First-principles data

| crystal | symmetry | system | theory | remark | result |
|---|---|---|---|---|---|
| antifluorite potassium hexachloroplatinate | Fm-3m | K-site Ba, assuming phase equilibrium with the bulk decomposition products | r2SCAN+rVV10 with HSE06 band edges | further charges may be stable | defect formation energy at mid-gap -0.28 eV |
| ZnSnAs0.75P1.25 | I-42d | disordered solid solution | hybrid DFT (HSE06) | - | bandgap to the lowest conduction state at the zone-edge wave vector (0.5, 0.5, 0) 1.66 eV |